Compound	Symmetry	Theory	Remark	Result
LiTlNpBr5	C2/c	r2SCAN+rVV10	-	formation energy -1.6 eV per atom
AuGaSc2	P4/mmm	DFT-r2SCAN	-	reflectance (450 nm) 43 %; reflectance (550 nm) 44 %; reflectance (633 nm) 44 %; reflectance (650 nm) 45 %
Sn4AsTe2S	P2/m	r2SCAN+rVV10	-	nearest neighbours (Sn–As) 2.89 Å; nearest neighbours (Sn–S) 2.91 Å; nearest neighbours (Sn–Te) 3.12 Å
cubic antiperovskite AuORb3	-	r2SCAN+rVV10	-	calculated band gap 0.2 eV
FeMn3Nb4	Pmmm	DFT-r2SCAN	-	elastic constant (C11) 405 GPa; elastic constant (C12) 132 GPa; elastic constant (C13) 128 GPa; elastic constant (C22) 337 GPa; elastic constant (C23) 188 GPa; elastic constant (C33) 337 GPa
La4SbSi2	I-42d	DFT-r2SCAN	metallic, and in good metals electrons carry most of the heat	bulk over shear modulus 1.88; longitudinal sound speed 3.98 km/s; transverse sound speed 2.22 km/s; mean sound speed 2.47 km/s; Debye temperature 236 K; minimum lattice thermal conductivity 0.48 W/(m K)
SeZr2	Pnnm	DFT-r2SCAN	-	states at the Fermi level 0.60 per eV per atom
CeEu3O6	R-3	DFT-r2SCAN	-	volume 17 Å³ per atom
AgMg4Sr5	P4/mmm	DFT-r2SCAN	-	mean Bader charge (Sr) 1.16 e; mean Bader charge (Mg) -1.08 e; mean Bader charge (Ag) -1.47 e
Mo3Ti5	Pmm2	DFT-r2SCAN	-	elastic constant (C11) 254 GPa; elastic constant (C12) 99.1 GPa; elastic constant (C13) 112 GPa; elastic constant (C22) 255 GPa; elastic constant (C23) 108 GPa; elastic constant (C33) 207 GPa
SbSc3	Pmmn	DFT-r2SCAN	-	net magnetic moment 0.0 μB per atom
AsLiMn	P4/nmm	DFT-r2SCAN	-	bulk modulus 48 GPa
LaNi2P2	I4/mmm	DFT-r2SCAN	-	states at the Fermi level 0.61 per eV per atom
H8MnN4Na2	P21/c	DFT-r2SCAN	-	electron density of states mass 0.46 m_e; effective density of conduction states at 300 K 7.7e+18 per cm³; distance to the next conduction band of its spin 0.70 eV; hole mass 5.1 m_e; hole density of states mass 9.2 m_e; effective density of valence states at 300 K 7e+20 per cm³
Ca3Cs2O16S4	P21/c	DFT-HSE06	-	calculated band gap 7.2 eV
Cs4Mo5O22P2	C2221	DFT-r2SCAN	-	nearest neighbours (P–O) 1.50 Å; nearest neighbours (Mo–O) 1.71 Å; nearest neighbours (Cs–O) 2.95 Å
HoIrSn	P-62m	DFT-r2SCAN	-	wavelength (dip in reflectance) 630 nm; reflectance (dip in reflectance) 41 %
CuNO3	R-3c	r2SCAN shifted to the HSE06 gap	-	refractive index at 589 nm (across c) 4.28; refractive index at 589 nm (along c) 2.74
F6H2NaPu	P21/c	r2SCAN+U	-	quadrupole coupling size (H) 0.059 MHz; highest NQR line (H) 0.046 MHz
In3IrSc3Si2	P-62m	DFT-r2SCAN	-	bulk modulus 104 GPa
Al3FeLa3Si2	P-62m	DFT-r2SCAN	-	plasma frequency 0.99 eV; rms Fermi velocity 1.63 ×10⁵ m/s; resistivity times mean free path 87.6 ×10⁻¹⁶ Ω m²; lowest plasma frequency 0.94 eV; highest plasma frequency 1.09 eV; resistivity times mean free path along best axis 77.1 ×10⁻¹⁶ Ω m²
AsMg2O7P	Cm	DFT-r2SCAN	-	hole mass (along b) 2.5 m_e; hole mass (normal to the ab plane) 2.7 m_e; hole mass (along a) 15 m_e
4H-I2Pb	P63mc	r2SCAN+rVV10	-	hole mass (in the ab plane) 1.3 m_e; hole mass (along c) 0.80 m_e
In5ScSr4	P4/mmm	DFT-r2SCAN	-	interband ε2 (0.5 eV) 72; interband ε2 (0.75 eV) 27; interband ε2 (1 eV) 18; interband ε2 (1.25 eV) 18; interband ε2 (1.5 eV) 17; interband ε2 (2 eV) 14
AgLa2Sb	P4/mmm	r2SCAN+rVV10	-	volume 29 Å³ per atom
CaO4Se	P6422	DFT-r2SCAN	-	distance to the next valence band 0.10 eV
Mn3O6Rb	C2/m	r2SCAN+U	-	nearest neighbours (Mn–O) 1.88 Å; nearest neighbours (Rb–O) 2.88 Å
Br6CeKPb	P-31c	r2SCAN+U	-	sizes of spin moments (with spin-orbit coupling, Ce) 1.00 μB; net spin moment (with spin-orbit coupling) 0.99 μB per formula unit
BiSe3Sr	C2/m	r2SCAN+rVV10	-	elastic constant (C11) 46.3 GPa; elastic constant (C12) 20.0 GPa; elastic constant (C13) 17.7 GPa; elastic constant (C22) 100 GPa; elastic constant (C23) 26.0 GPa; elastic constant (C33) 49.5 GPa
AgCl6MgMn	P-31c	r2SCAN+U	-	site moments (Ag) -0.19 μB; site moments (Mn) 4.17 μB; site moments (Cl) -0.04 μB
Ge2Nb2ScY	P4mm	DFT-r2SCAN	-	states at the Fermi level 0.36 per eV per atom
LaNi3AuGa	P2/m	DFT-r2SCAN	-	calculated band gap 0.0 eV